{"formula": "hexagonal Y3MnAl3Pb2", "sg": "No. 189", "xc": "r2SCAN meta-GGA", "N(E) within ~0.2 eV of EF [states/eV per atom]": 0.524, "spin polarization near the Fermi level [%]": -19.83, "maximum site-projected spin moment [μ_B]": 3.337}
{"formula": "orthorhombic Sr3PtAl2InPb2", "sg": "No. 38", "xc": "r2SCAN meta-GGA", "N(E) within ~0.2 eV of EF [states/eV per atom]": 0.380}
{"formula": "hexagonal Mn", "sg": "No. 194", "case": "at 10 GPa, started as P63/mmc", "xc": "PBEsol+SOC", "N(E) within ~0.2 eV of EF [states/eV per atom]": 1.294}
{"formula": "tetragonal CrZn", "sg": "No. 129", "case": "on the lattice of CrAl", "xc": "r2SCAN meta-GGA", "N(E) within ~0.2 eV of EF [states/eV per atom]": 0.685, "mean Fermi speed [10⁵ m/s]": 2.757}
{"formula": "orthorhombic Ta5Nb4", "sg": "No. 69", "case": "-0.75% uniaxial strain along [010]", "xc": "DFT (PBEsol)", "N(E) within ~0.2 eV of EF [states/eV per atom]": 1.376, "ΔE vs. the undeformed cell [meV/atom]": 0.467, "uniaxial stress (tension positive) [GPa]": -1.291}
{"formula": "tetragonal Ba2NiPtRu2Ge4", "sg": "No. 115", "xc": "HSE06 hybrid DFT", "N(E) within ~0.2 eV of EF [states/eV per atom]": 0.209}
{"formula": "trigonal PtMo2Se4Te2", "sg": "No. 156", "xc": "DFT-LDA", "N(E) within ~0.2 eV of EF [states/eV per atom]": 0.328}
{"formula": "tetragonal CoMgGe", "sg": "No. 129", "xc": "vdW-DF2", "N(E) within ~0.2 eV of EF [states/eV per atom]": 0.586}
{"formula": "trigonal Hf2NbSe2Te4", "sg": "No. 156", "case": "+3% biaxial strain in the (0001) plane", "xc": "rev-vdW-DF2", "N(E) within ~0.2 eV of EF [states/eV per atom]": 0.437, "ΔE vs. the undeformed cell [meV/atom]": 15.09, "mean in-plane stress (negative in compression) [GPa]": 2.789}
{"formula": "monoclinic RuCo2Ni", "sg": "No. 8", "xc": "r2SCAN meta-GGA", "N(E) within ~0.2 eV of EF [states/eV per atom]": 1.021, "mean Fermi speed [10⁵ m/s]": 2.845, "spin polarization near the Fermi level [%]": -36.19, "maximum site-projected spin moment [μ_B]": 1.934}
{"formula": "TaGe2", "sg": "I4/mmm", "xc": "DFT (PBEsol)", "N(E) within ~0.2 eV of EF [states/eV per atom]": 0.273, "mean Fermi speed [10⁵ m/s]": 7.879, "Voigt–Reuss–Hill shear modulus [GPa]": 132.8, "polycrystalline Young's modulus (Hill) [GPa]": 313.6, "total-energy difference E − E_P6222 [meV/atom]": 43.74, "VRH Poisson's ratio": 0.181}
{"formula": "tetragonal TiMoCN", "sg": "No. 123", "xc": "DFT-LDA", "N(E) within ~0.2 eV of EF [states/eV per atom]": 0.493, "mean Fermi speed [10⁵ m/s]": 6.276}
{"formula": "Hf3ZrC2", "sg": "Pm", "case": "+1% uniaxial strain along [010]", "xc": "r2SCAN meta-GGA", "N(E) within ~0.2 eV of EF [states/eV per atom]": 0.566, "ΔE vs. the undeformed cell [meV/atom]": 1.329, "uniaxial stress (tension positive) [GPa]": 2.208}
{"formula": "trigonal TiRu2MoN4", "sg": "No. 164", "case": "on the lattice of CrRu2MoN4", "xc": "DFT (PBEsol)", "N(E) within ~0.2 eV of EF [states/eV per atom]": 0.728}
{"formula": "La2GaAl2Pb", "sg": "P-6m2", "case": "on the lattice of La2GaAl2Ge", "xc": "LAK", "N(E) within ~0.2 eV of EF [states/eV per atom]": 0.353}
{"formula": "rhombohedral Ti5Al2C3", "sg": "No. 166", "xc": "DFT (PBEsol)", "remark": "doubtful", "N(E) within ~0.2 eV of EF [states/eV per atom]": 0.310}